Simulation summary

We ran r2SCAN on the Mg_Si–C_Si pair in 4H-SiC (h and k Si sites, moment 2 μB for q = 0 and 1 μB for q = -1, metastable structure for q = -1) (remark: the spin is unsure; from an extrapolated curve; such barriers missed their lab check, and real ones can be far lower) and found that its electron capture barrier E_b (classical, CCD, initial charge state q = 0) is 2.49 eV.

When a C atom (in C6H14N; bonded to H, N and 2 C; one of 2 alike) of the adsorbed product of the step SiH3(NiPr2) → SiH3* + NiPr2* on bare InAs(110) (coverage 0.64 per nm²) is calculated with PBEsol ΔSCF on r2SCAN+rVV10 geometries (remark: its lab check passed, but had no case like this; the product may have lower forms), the C 1s binding energy (referenced to the vacuum level of the adsorbate-free surface, calibrated to one measured line) is 289.80 eV.

We ran HSE06 ΔSCF on a Ga atom (bonded to 3 N at 1.86 to 1.88 Å; 2.0 Å from the defect's centre; 4.1 Å into the GaN from the interface at the Ga face (0001) of GaN) at interstitial H (charge +1; 2.2 Å into the GaN from the interface at the Ga face (0001) of GaN) in a stack of GaN(0001) with an overlayer of Al₂O₃ (remark: atoms' shifts narrowly missed their lab check; one small model of the interface; the glass has partly ordered) and found that its Ga 2p XPS peak shift towards higher binding energy from the mean peak position inside defect-free GaN is 1.24 eV.

We ran r2SCAN on B interstitial migration in Al₃Ru₂ in #139 (top of the in-plane migration barrier, (001) plane, B in a 2Ru+3Al environment, host Al off-lattice) and found that its shortest B-Ru interatomic distance is 1.93 Å, its shortest B-Al interatomic distance is 1.96 Å, its B offset from the closest perfect-lattice Al position (a vacancy) is 1.25 Å and its jump length of B is 2.18 Å.

When a C atom (in CH3; bonded to 3 H, and to Al of the surface) of reacted SiMe3(NMe2) (split into C4H12NSi (on Al and O) and CH3 (on Al)) on clean amorphous Al₂O₃ surface (coverage = 0.90/nm2) is calculated with PBEsol ΔSCF on r2SCAN+rVV10 geometries (remark: not checked against measurements; one small patch, and a learned potential made the glass; other products may be lower), the C 1s core-level shift (CLS) from the C site with 3 H and one Si as nearest neighbors in an isolated DMATMS molecule is -0.67 eV.

We ran a mean-field microkinetic model on rev-vdW-DF2 (worse than guessing on published processes) on thermal ALD W on W(110), pulse sequence WF₆ → NH₃ → H₂ (doses: 10 Pa for 2 s then 100 Pa for 10 s then 100 Pa for 10 s, with 5 s purges) (remark: this model missed its lab check; saturation is unsure, as dense layers rebuild the surface; self-limited growth) and found that its net W GPC at 300 °C is 2.1 atoms/nm² and its net W GPC at 400 °C is 2.2 atoms/nm².

When an atom of molybdenum in place of silicon at the coherent boundary between the (001) face of C54 TiSi₂ and the O-terminated (0001) face of α-quartz SiO₂ (one solute per 0.59 nm² of interface, 1:1 surface-cell match, rotation angle 0.1°, SiO₂ under -2.9% and -3.4% in-plane strain, a shortest, c longest) is calculated with r2SCAN (remark: this method missed its lab check; an idealized interface, with no sites tried inside the SiO2; may not be fully relaxed; the host has moments that may be an artifact; the conductor would break within itself first; the fracture surfaces are metastable; the bare oxygen-rich face may have a lower form), the Rice-Wang change in cleavage work per impurity atom (negative when embrittling), impurity left on the TiSi₂ side of the cleaved interface is -0.09 eV and the solute-induced change in the work of separation per unit area, with the solute left on the TiSi₂ fracture surface is -0.02 J/m2.

When the Sn_Y defect in cubic Y₂O₃ in #206 (Y site, CN = 6 (O), d_avg = 2.28 Å, M = 1 μB (q = 0), 0 μB (q = -1)) is calculated with HISS (remark: one charge is never the lowest (negative U); the host also self-traps holes; such values missed their lab check), the vertical emission energy for recombination of a valence band hole with the defect in charge state -1 is 2.65 eV and the vertical valence-band-to-defect transition energy, initial charge 0 is 5.69 eV.

When the surface reaction CH₃CH₂CH₂* → CH₃CHCH₂* + H* over η2-CuAl(001) (Al/Cu termination, b < c < a setting) is calculated with r2SCAN+rVV10//rev-vdW-DF2 (remark: not checked against measurements), the reaction energy for separately adsorbed reactants and products is 0.32 eV.

We ran PBEsol on rescaled r2SCAN geometries on an unsupported 0.67-nm-thick nanosheet with (100) faces, made of TaC in #225 (at 300 K, for charge transport in the [011] direction in a slab of 3 atomic planes) (remark: not checked against measurements) and found that its Sharvin conductance per unit width with E_F shifted by -0.2 eV is 7.83 G₀/nm, its Sharvin conductance per unit width with E_F shifted by -0.1 eV is 8.30 G₀/nm, its Sharvin conductance per unit width with E_F shifted by +0.1 eV is 8.86 G₀/nm and its Sharvin conductance per unit width with E_F shifted by +0.2 eV is 9.07 G₀/nm.

When a shorted capacitor of wurtzite Al0.75Y0.25N (0001) between Hf(0001) electrodes (8 cation planes thick, ordered alloy with zigzag chains of the rarer cation, hcp Hf strained to fit the film, single domain) is calculated with LDA on r2SCAN+rVV10 geometries (remark: the same calculation in HSE06 missed its lab check; the electrode is strained by up to 5.0%; an interface reacted; a band edge may be pinned at the Fermi level), the Φ_n (P pointing away from the interface) is 0.21 eV, the E_C − E_F at the interface that the polarisation points towards is 0.76 eV, the hole SBH at the interface on the tail side of the polarization vector is 2.58 eV and the hole Schottky barrier height with polarization pointing toward the interface is 2.03 eV.

We ran rev-vdW-DF2//r2SCAN+rVV10 on SiMe2(NMe2)2 adsorbed on hydroxylated bixbyite In2O3(111), with 3.4 bridging OH per nm² (0.56 intact molecules per nm²) (remark: not checked against measurements) and found that its adsorption energy, negative when adsorption is favourable is -1.01 eV.